{"formula": "alpha-Al₂O₃", "sg": "R-3c", "case": "Liᵢ defect, q = +1, defect density 1×10²⁰ cm⁻³, without phonon-carrier scattering, orientational average", "xc": "r2SCAN + T-matrix and Boltzmann transport", "remark": "this method missed its lab check on dopants that give free carriers; the defect's scattering is probably a little low", "κ_lat at 300 K with boundary scattering (L = 20 nm) [W/(m·K)]": 12.1, "κ_lat at 300 K with boundary scattering (L = 100 nm) [W/(m·K)]": 20.4, "κ_lat at 300 K with boundary scattering (L = 1000 nm) [W/(m·K)]": 30.6}
{"formula": "cubic BN", "sg": "F-43m", "case": "C_B defect, electrically neutral, paramagnetic with 1 unpaired e⁻", "xc": "r2SCAN + T-matrix and Boltzmann transport", "remark": "this method missed its lab check; leaves out scattering by the defect's spin or reorientation", "lattice contribution to the thermal conductivity at 300 K with 1 × 10¹⁷ defects per cm³ [W/(m·K)]": 814, "κ_lat(300 K) at a defect concentration of 1×10¹⁸ cm⁻³ [W/(m·K)]": 810, "κph (T = 300 K, n_def = 1 × 10¹⁹ cm⁻³) [W/(m·K)]": 773, "kph (300 K, defect conc. 1e20 cm⁻³) [W/(m·K)]": 579, "lattice thermal conductivity at 300 K for a defect concentration of 1 × 10²¹ cm⁻³ [W/(m·K)]": 283}